Task: estimate the r2SCAN+rVV10 result for amorphous Ge49Te32Se19 (remark: a learned potential made the glass; this method failed its lab check; its conductivities tend to be low).
Answer: Allen-Feldman thermal conductivity at 300 K 0.179 W/(m K) and thermal diffusivity at 300 K 0.129 mm²/s

Task: estimate the r2SCAN+rVV10 result for a-In<sub>0.64</sub>Zn<sub>0.21</sub>Ga<sub>0.09</sub>Sn<sub>0.06</sub>O<sub>1.425</sub> (remark: a learned potential made the glass; this method failed its lab check; its conductivities tend to be low).
Answer: Allen-Feldman thermal conductivity at 300 K 0.817 W/(m K) and thermal diffusivity at 300 K 0.320 mm²/s

Task: estimate the r2SCAN+rVV10 result for a-Sn<sub>0.74</sub>Zn<sub>0.26</sub>O<sub>1.74</sub> (remark: a learned potential made the glass; this method failed its lab check; its conductivities tend to be low).
Answer: Allen-Feldman thermal conductivity at 300 K 0.827 W/(m K) and thermal diffusivity at 300 K 0.327 mm²/s

Q: What does r2SCAN+rVV10 give for amorphous Al62Zr24Mg14 oxide (remark: a learned potential made the glass; this method failed its lab check; its conductivities tend to be low)?
A: The Allen-Feldman thermal conductivity at 300 K is 1.23 W/(m K) and the thermal diffusivity at 300 K is 0.498 mm²/s.

Q: What does r2SCAN+rVV10 give for a-Ge<sub>31</sub>Te<sub>69</sub> (remark: a learned potential made the glass; this method failed its lab check; its conductivities tend to be low)?
A: The Allen-Feldman thermal conductivity at 300 K is 0.126 W/(m K) and the thermal diffusivity at 300 K is 0.107 mm²/s.

Q: What does r2SCAN+rVV10 give for a-In<sub>11</sub>Se<sub>82</sub>Sn<sub>7</sub> (remark: a learned potential made the glass; this method failed its lab check; its conductivities tend to be low)?
A: The Allen-Feldman thermal conductivity at 300 K is 0.142 W/(m K) and the thermal diffusivity at 300 K is 0.106 mm²/s.

Task: estimate the r2SCAN+rVV10 result for a-Hf<sub>0.64</sub>Mg<sub>0.19</sub>Nb<sub>0.1</sub>Al<sub>0.07</sub>O<sub>1.825</sub> (remark: a learned potential made the glass; this method failed its lab check; its conductivities tend to be low).
Answer: Allen-Feldman thermal conductivity at 300 K 0.870 W/(m K) and thermal diffusivity at 300 K 0.337 mm²/s

Q: What does r2SCAN+rVV10 give for a-Pb<sub>0.5</sub>Ta<sub>0.5</sub>O<sub>1.75</sub> (remark: a learned potential made the glass; this method failed its lab check; its conductivities tend to be low)?
A: The Allen-Feldman thermal conductivity at 300 K is 0.438 W/(m K) and the thermal diffusivity at 300 K is 0.223 mm²/s.